| Compound | Symmetry | Method | Remark | Energy relative to the Cm phase [meV/atom] |
|---|---|---|---|---|
| ZnMgO2 | #156 | PBEsol+D3(BJ) | doubtful: it includes the strain energy of another functional's geometry | 0.75 |
| SiSn | #194 | DFT (r2SCAN) | doubtful: it includes the strain energy of another functional's geometry | 336.2 |